Q: What does PET-MAD-S 1.6 (machine-learned potential) give for CsAgTe (P-6m2)?
A: The Hill-averaged shear modulus G_H is 14.48 GPa, the E_VRH is 36.70 GPa, the elastic stiffness constant C11 is 59.25 GPa, the elastic stiffness constant C12 is 28.15 GPa, the elastic stiffness constant C13 is 7.67 GPa and the elastic stiffness constant C33 is 41.68 GPa.

Task: estimate the PBE0-1/3 result for double perovskite Ba2HoSbO6 (biaxial ε_∥ = -3%, (001) plane) (remark: not the ground state).
Answer: magnetic moment 0.40 Bohr magnetons per atom

Task: estimate the r2SCAN result for Ti3HfAl8 (P3m1) (remark: doubtful).
Answer: phonon-limited in-plane resistivity ρ_ab at 300 K 35.27 uOhm cm, c-axis resistivity due to electron-phonon scattering at 300 K 24.05 uOhm cm, electron-phonon coupling constant λ 0.127 and electron mean free path (EMFP) at 300 K 15.06 nm

Q: What does r2SCAN give for SrAu2MgSn (I-4m2)?
A: The room-temperature resistivity is 25.6 uOhm cm.

Q: What does MACE-MPA-0 (machine-learned potential) give for MgIn2SeSTe2 (P1)?
A: The Hill-averaged shear modulus G_H is 13.23 GPa, the E_VRH is 34.06 GPa, the ω_max(Γ) of the simulation cell is 281.6 cm⁻¹, the ν_H is 0.287, the polycrystalline P-wave velocity is 3.138 km s⁻¹ and the v_t (polycrystal) is 1.715 km s⁻¹.

Q: What does PET-OMat-S (machine-learned potential) give for KRhSe2 (R3m) (remark: without LO-TO splitting)?
A: The highest phonon wavenumber at q = 0 (without LO–TO splitting) is 223 cm⁻¹.

Task: estimate the PBEsol result for TiNiGe (Pnma) (biaxial ε_∥ = -0.75%, (001) plane).
Answer: average volume per atom 13.4 Å³ per atom

Q: What does r2SCAN+D3(BJ) give for Zr3S3SeTe2 (P31m)?
A: The calculated E_gap is 0.36 eV.